Computed values

Task: estimate the r²SCAN with HSE06 band edges result for a missing O atom (V_O) in Rh2O3(II)-type aluminum oxide (4c site (0, 0.95, 0.25)) (remark: further charges may be stable).
Answer: transition level above valence band (+2/+1) 4.13 eV, transition level above valence band (+1/0) 4.41 eV and transition level below conduction band (+1/0) 3.08 eV

Task: estimate the r²SCAN+rVV10 with HSE06 band edges result for F replacing Se (F_Se) in ordered W0.5Mo0.5Se2 (Cmm2) (4e site (0, 0.12, 0.33)).
Answer: transition level above valence band (+1/0) 0.77 eV, transition level below conduction band (+1/0) 0.73 eV, transition level above valence band (0/-1) 1.39 eV and transition level below conduction band (0/-1) 0.11 eV

Q: What does r²SCAN with HSE06 band edges give for vanadium replacing C in 4H-silicon carbide (2a (0, 0, 0.19))?
A: The transition level above valence band (+2/+1) is 1.33 eV, the transition level below conduction band (+2/+1) is 1.81 eV, the transition level above valence band (+1/0) is 1.92 eV and the transition level below conduction band (+1/0) is 1.22 eV.
Experimentally, SiC (4H, P63mc) has a defect level above the valence band of 1.4 eV (for V, donor) and a defect level below the conduction band of 1.42 eV (for V, donor, Hall effect).

Q: What does HSE06 hybrid DFT give for P on Si's site in gamma-Y2Si2O7 (P21/c)?
A: The transition level above valence band (+1/-1) is 5.28 eV, the transition level below conduction band (+1/-1) is 1.45 eV, the transition level above valence band (-1/-3) is 6.44 eV and the transition level below conduction band (-1/-3) is 0.29 eV.

Q: What does HSE06 hybrid DFT give for N replacing O (N_O) in monoclinic hafnia (remark: N_O(+5) may not be converged)?
A: The transition level above valence band (+5/+4) is 0.53 eV and the transition level below conduction band (+5/+4) is 5.15 eV.

Task: estimate the HSE06 hybrid DFT result for Al on Ti's site in TiSnO3 (P21/m).
Answer: transition level above valence band (+1/-1) 0.67 eV and transition level below conduction band (+1/-1) 2.41 eV

Q: What does PBE0 give for a F–Sr defect pair (F_O–Sr_Zr) in baddeleyite (zirconium dioxide) (remark: the host may rearrange around F_O–Sr_Zr(+2); the host may rearrange around F_O–Sr_Zr(+1))?
A: The transition level above valence band (+2/+1) is 0.82 eV.

Q: What does r2SCAN meta-GGA give for an Al–C defect pair (Al_Si–C_Si) in β-silicon nitride?
A: The transition level above valence band (0/-1) is 0.88 eV, the transition level above valence band (-1/-2) is 3.86 eV and the transition level above valence band (-2/-3) is 4.11 eV.

Task: estimate the HSE06 hybrid DFT result for a Si-on-S antisite defect (Si_S) in Ac3Si2S8I (C2/c) (8f (0.22, 0.43, 0.41)) (remark: further charges may be stable).
Answer: transition level above valence band (0/-1) 2.31 eV, transition level below conduction band (0/-1) 1.69 eV, transition level above valence band (-1/-2) 2.90 eV and transition level below conduction band (-1/-2) 1.11 eV

Task: estimate the HSE06 hybrid DFT result for a native O interstitial (O_i) in ordered Ga1.5Al0.5O3 (R-3).
Answer: transition level above valence band (+2/+1) 0.46 eV, transition level below conduction band (+2/+1) 4.83 eV, transition level above valence band (+1/0) 1.40 eV, transition level below conduction band (+1/0) 3.89 eV, transition level above valence band (0/-2) 3.51 eV and transition level below conduction band (0/-2) 1.78 eV

Task: estimate the HSE06 hybrid DFT result for Pm replacing Cu (Pm_Cu) in beta-Cu4BaS3 (8f (0, 0.09, 0.52)) (remark: further charges may be stable; The perfect crystal gains by a distortion that a defect or a carrier set off in another calculation, so it is probably unstable at 0 K, and these numbers are for the undistorted form; 4f levels left out).
Answer: transition level above valence band (+2/+1) 0.84 eV, transition level below conduction band (+2/+1) 0.04 eV, transition level above valence band (+1/0) 0.87 eV and transition level below conduction band (+1/0) 0.01 eV

Task: estimate the HSE06 hybrid DFT result for Cu vacancy in Cu2CdSnTe2S2 (Fmm2).
Answer: transition level above valence band (0/-1) 0.03 eV and transition level below conduction band (0/-1) 0.53 eV

Q: What does HSE06 hybrid DFT give for a C–C defect pair (C_N–C_N) in wurtzite aluminum nitride (P6_3mc) (remark: C_N–C_N(+4) may not be converged; C_N–C_N(+3) may not be converged)?
A: The transition level above valence band (+4/+3) is 0.87 eV and the transition level below conduction band (+4/+3) is 4.73 eV.

Q: What does HSE06 hybrid DFT give for K on Ba's site in BaSnF6 (R-3) (remark: further charges may be stable)?
A: The transition level above valence band (0/-1) is 0.83 eV and the transition level below conduction band (0/-1) is 7.02 eV.

Q: What does r²SCAN with HSE06 band edges give for C replacing O (C_O) in lithium orthoniobate (P2/c) (4g (0.27, 0.39, 0.5)) (remark: further charges may be stable)?
A: The transition level above valence band (+4/-2) is 3.04 eV and the transition level below conduction band (+4/-2) is 2.44 eV.

Q: What does HSE06 hybrid DFT give for La on Sr's site in Sr7Zr(BO3)6 (R-3) (site 3a at 0 0 0) (remark: further charges may be stable)?
A: The transition level above valence band (+1/0) is 5.05 eV, the transition level below conduction band (+1/0) is 0.82 eV, the transition level above valence band (0/-1) is 5.29 eV and the transition level below conduction band (0/-1) is 0.58 eV.